Computed values

Calculations on In$_{4}$HgSb$_{4}$S (space group R3m, rhombohedral) (+2% uniaxial strain parallel to [1-100]) with PBEsol yield an energy difference ΔE with respect to the unstrained lattice of 1.881 meV/atom and a σ$_{uniaxial}$ (tensile > 0) of 0.953 GPa. With PBEsol, we obtain for Ga$_{5}$PAsSb$_{3}$ (space group R3m, rhombohedral) (ε = +1.5% along [11-20], all other strain components zero) an energy difference ΔE with respect to the unstrained lattice of 1.795 meV/atom and a σ$_{uniaxial}$ (tensile > 0) of 1.503 GPa. Calculations on GaN (gallium nitride) (space group R3m, rhombohedral) ((0001) in-plane biaxial strain of +1.6%) with r2SCAN+D4 yield an energy difference ΔE with respect to the unstrained lattice of 8.123 meV/atom and a mean in-plane stress (negative in compression) of 7.034 GPa. Calculations on Au$_{5}$Ta (space group C2/m, monoclinic) ((001) plane strained biaxially by +3%, remaining dimensions unchanged) with EAM (force field) (remark: doubtful: it relaxed to a cell whose proportions differ from the given one's by over 8%) yield an energy difference ΔE with respect to the unstrained lattice of 28.34 meV/atom and a mean in-plane stress (negative in compression) of 7.930 GPa. Calculations on Be$_{4}$SO$_{3}$ (space group Amm2, orthorhombic) ((001) in-plane biaxial strain of +1%) with r2SCAN+D3(BJ) yield an energy difference ΔE with respect to the unstrained lattice of 1.861 meV/atom and a mean in-plane stress (negative in compression) of 3.359 GPa. Calculations on Cu$_{2}$SiO$_{4}$ (space group I-42d, tetragonal) ((001) in-plane biaxial strain of -0.8%) with PET-OMat-S (machine-learned potential) yield an energy difference ΔE with respect to the unstrained lattice of 0.572 meV/atom and a mean in-plane stress (negative in compression) of -0.983 GPa. With vdW-DF-C09, we obtain for Al2NP (space group R3m) (-2.4% biaxial strain in the (0001) plane) an energy difference ΔE with respect to the unstrained lattice of 10.61 meV/atom and a mean in-plane stress (negative in compression) of -4.994 GPa. Calculations on Sc$_{3}$La$_{2}$P$_{4}$As (space group Imm2, orthorhombic) ((010) in-plane biaxial strain of +2.4%) with CHGNet 0.3.0 (machine-learned potential) yield an energy difference ΔE with respect to the unstrained lattice of 11.14 meV/atom and a mean in-plane stress (negative in compression) of 3.043 GPa. With PBEsol, we obtain for 4H-silicon carbide (shear strain of +1.5% between the [0001] and [1-100] directions) an energy difference ΔE with respect to the unstrained lattice of 1.147 meV/atom and a shearing stress of 2.333 GPa. Calculations on AlGa$_{2}$ScN$_{4}$ (space group P-42m, tetragonal) ((100) in-plane biaxial strain of -2.4%) with r2SCAN yield an energy difference ΔE with respect to the unstrained lattice of 9.968 meV/atom and a mean in-plane stress (negative in compression) of -5.691 GPa. With r2SCAN, we obtain for MgSe (magnesium selenide) (space group R3m, rhombohedral) (ε = +1.6% along [1-100], all other strain components zero) an energy difference ΔE with respect to the unstrained lattice of 1.538 meV/atom and a σ$_{uniaxial}$ (tensile > 0) of 1.204 GPa. With MACE-MPA-0 (machine-learned potential), we obtain for Al$_{2}$In$_{3}$As$_{3}$Sb$_{2}$ (space group R3m, rhombohedral) ((10-10) in-plane biaxial strain of +1.5%) an energy difference ΔE with respect to the unstrained lattice of 3.400 meV/atom and a mean in-plane stress (negative in compression) of 1.208 GPa. With PBEsol, we obtain for Ga$_{3}$InAs$_{3}$N (space group Pm, monoclinic) (+3.6% uniaxial strain parallel to [001]) an energy difference ΔE with respect to the unstrained lattice of 9.369 meV/atom and a σ$_{uniaxial}$ (tensile > 0) of 4.005 GPa. With PBEsol, we obtain for C54 Al$_{2}$Ru (-0.75% uniaxial strain parallel to [010]) an energy difference ΔE with respect to the unstrained lattice of 0.798 meV/atom and a σ$_{uniaxial}$ (tensile > 0) of -2.394 GPa. Calculations on SnMoO$_{4}$ (space group P2$_{1}$3, cubic) ((001) in-plane biaxial strain of +1.5%) with PET-OMat-S (machine-learned potential) yield an energy difference ΔE with respect to the unstrained lattice of 0.451 meV/atom and a mean in-plane stress (negative in compression) of 0.265 GPa. Calculations on AlSc$_{3}$N$_{4}$ (space group Cmmm, orthorhombic) ((001) plane strained biaxially by -1.5%, remaining dimensions unchanged) with PBEsol yield an energy difference ΔE with respect to the unstrained lattice of 8.510 meV/atom and a mean in-plane stress (negative in compression) of -8.828 GPa.